DFT results

Q: What does PBE0-D3(BJ)//ωB97X-D3(BJ) give for gaseous LuI (name: lutetium monoiodide) (remark: not checked against measurements; includes a large, rough spin-orbit shift; more diffuse functions might bind the anion more; probably a little low, as the bonds to iodine come out too short)?
A: The anion VDE is 0.53 eV.